Simulation summary

MgHgSn2O6 (R3) / PBEsol / directionally averaged hole effective mass (harmonic mean) 2.137 m_0